[HSE06] A-La2O3, lanthanum-site silicon (Si_La), charge 0, spin 1/2, about Cs symmetry, nucleus: La with 7 O at 2.33 to 2.76 Å, 3.86 Å from the atom with the most spin, mean of 2 alike (remark: hardly checked against measurements for such a metal; this charge is never the stable one; probably depends on the cell's size; the orbital term is left out, and may be large; the isotropic part lacks core polarization): isotropic HFCC for lanthanum-139 = 23.7 MHz, lanthanum-139 axial hyperfine parameter b (with A∥ = a + 2b) = -0.38 MHz